AM05 predicts that Ge1 O4 Sr2 (space group I4/mmm) has a calculated lowest direct band-gap energy E_dir of 3.337 eV. r2SCAN+rVV10 predicts that ordered PbSe0.25Te0.75 (space group P4/mmm) (-3% biaxial strain in the (110) plane) has a calculated lowest direct band-gap energy E_dir of 0.369 eV.